Simulation summary

PBEsol gives InSb3Se2Te4 (Cm, no. 8) (at the lattice parameters of BiSb3Se2Te4) a mean distance to the nearest neighbour of 2.902 Å and a mean distance from the In site to its 6 nearest neighbours of 2.994 Å.
PBE gives YbMg2SbBi (P3m1) (-2.25% uniaxial strain along [0001], other dimensions held) a mean distance to the nearest neighbour of 2.962 Å and a shortest distance from Mg to its first shell of neighbours of 2.881 Å.
r2SCAN gives C3NbSi2 (P3m1, no. 156) (at the lattice parameters of TiSi2C3) a mean distance to the nearest neighbour of 1.902 Å and a mean distance from the Nb site to its 4 nearest neighbours of 2.047 Å.
PBEsol gives Ge2HfSi2Ti (C2, no. 5) ((001) biaxial strain, ε∥ = +2.4%, ε⊥ = 0) a mean distance to the nearest neighbour of 2.637 Å, a shortest distance from Si to its first shell of neighbours of 2.628 Å and a longest distance from Si to its first shell of neighbours of 3.367 Å.
r2SCAN gives Ga2InLa2N7Sc2 (Imm2, no. 44) (at the lattice parameters of Y2Sc2InGa2N7) a mean distance to the nearest neighbour of 2.158 Å and a mean distance from the La site to its 6 nearest neighbours of 2.416 Å.
r2SCAN predicts that C6TaV4W (P-6, no. 174) ((0001) biaxial strain, ε∥ = +1.6%, ε⊥ = 0) has a mean distance to the nearest neighbour of 2.161 Å, a shortest distance from W to its first shell of neighbours of 2.157 Å and a longest distance from W to its first shell of neighbours of 2.157 Å.
PBE gives chromium nitride (CrN) (P63/mmc, no. 194) (at the lattice parameters of MoN) a mean distance to the nearest neighbour of 2.179 Å and a mean distance from the Cr site to its 6 nearest neighbours of 2.179 Å.
PBE predicts that a 2D form of PbSe2Zn (both in-plane lattice constants changed by +1.5%) has a mean distance to the nearest neighbour of 2.632 Å, a height between the outermost atoms of 4.997 Å, a shortest distance from Se to its first shell of neighbours of 2.435 Å and a longest distance from Se to its first shell of neighbours of 2.829 Å.
rev-vdW-DF2 gives a 2D form of GeSb2Se2Te2 (both in-plane lattice constants changed by +3.6%) a mean distance to the nearest neighbour of 2.907 Å, a height between the outermost atoms of 10.47 Å, a shortest distance from Se to its first shell of neighbours of 2.711 Å and a longest distance from Se to its first shell of neighbours of 2.859 Å.
PBE gives N7NbTi6 (R-3m, no. 166) (uniaxially strained by -2.25% along [0001], zero transverse strain) a mean distance to the nearest neighbour of 2.113 Å, a shortest distance from Ti to its first shell of neighbours of 2.097 Å and a longest distance from Ti to its first shell of neighbours of 2.115 Å.
PBEsol gives HgPbS8Zn6 (P3m1, no. 156) (at the lattice parameters of CdHgZn6S8) a mean distance to the nearest neighbour of 2.348 Å and a mean distance from the Pb site to its 4 nearest neighbours of 2.735 Å.
PBEsol predicts that Ge5Si4Sn (Cm, no. 8) (uniaxially strained by +2.4% along [001], zero transverse strain) has a mean distance to the nearest neighbour of 2.440 Å, a shortest distance from Ge to its first shell of neighbours of 2.405 Å and a longest distance from Ge to its first shell of neighbours of 2.664 Å.
PBEsol predicts that Mn5Si3 (P63/mcm, no. 193) (uniaxially strained by +2% along [11-20], zero transverse strain) has a mean distance to the nearest neighbour of 2.296 Å, a shortest distance from Si to its first shell of neighbours of 2.292 Å and a longest distance from Si to its first shell of neighbours of 2.709 Å.
PBE predicts that Ag2Cl3 (R-3c) (on the lattice of Ag2Br3) has a mean distance to the nearest neighbour of 2.780 Å and a mean distance from the Cl site to its 4 nearest neighbours of 2.805 Å.
PBEsol predicts that BaLi4N2 (I41/amd, no. 141) ((110) biaxial strain, ε∥ = +1%, ε⊥ = 0) has a mean distance to the nearest neighbour of 2.108 Å, a shortest distance from Li to its first shell of neighbours of 1.931 Å and a longest distance from Li to its first shell of neighbours of 2.270 Å.
LDA gives a 2D form of titanium diselenide (TiSe2) (at the lattice parameters of TiS2) a mean distance to the nearest neighbour of 2.494 Å, a height between the outermost atoms of 3.193 Å and a mean distance from the Se site to its 3 nearest neighbours of 2.494 Å.